Within r²SCAN, Sc2CrS4 (C2/m) is found to have a density of 3.197 g/cm³, a mean distance to the nearest neighbour of 2.504 Å, a lattice constant a of 12.15 Å, a lattice constant b of 3.723 Å, a lattice constant c of 6.396 Å and a β of the conventional cell of 104.0 °. Within HSE12s, MgY2Ag (Fm-3m) is found to have a calculated band gap of 0.0 eV.